an In dangling bond (backed by two P and one O) near the interface of Al2O3 on In-terminated InP(001), 0.5 Å into the InP from interface 1, the upper cation-terminated (001) face of InP against Al2O3, total charge 0, reaction: In• + HCl → In-Cl + H / DFT-r2SCAN (remark: one path at one site in one model; the released atom ends up bonded, not free; not checked against measurements) / initial-state energy relative to the isolated neutral dangling bond and gas-phase HCl -0.17 eV
a Si dangling bond (backed by three C) near the interface of SiO2 on the polar faces of 4H-SiC (model 3), 0.6 Å into the 4H-SiC from interface 1, the Si face, (0001), of 4H-SiC against SiO2, total charge 0, reaction: Si• + HCl → Si-Cl + H / RPBE (remark: one path at one site in one model; the released atom ends up bonded, not free; not checked against measurements) / initial-state energy relative to the isolated neutral dangling bond and gas-phase HCl 0.81 eV / transition-state energy, ETS, with the bare neutral dangling bond and HCl in the gas phase as the energy zero 1.37 eV / energy change from the isolated neutral dangling bond and gaseous HCl to the final state -1.21 eV